[r2SCAN+rVV10] AlPSe₄ (space group I222): nearest-neighbour P–Se distance = 2.22 angstrom, nearest-neighbour Al–Se distance = 2.40 angstrom
[r2SCAN meta-GGA] Ti₅CoRh₄ (space group P4/mmm): nearest-neighbour Ti–Co distance = 2.58 angstrom, nearest-neighbour Ti–Rh distance = 2.62 angstrom
[r2SCAN+rVV10] CsGaSe₂-mC64: nearest-neighbour Ga–Se distance = 2.39 angstrom, nearest-neighbour Cs–Se distance = 3.60 angstrom
[r2SCAN meta-GGA] Sr₂PtRhO₆ (space group C2/m): nearest-neighbour Rh–O distance = 1.99 angstrom, nearest-neighbour Pt–O distance = 2.03 angstrom, nearest-neighbour Sr–O distance = 2.39 angstrom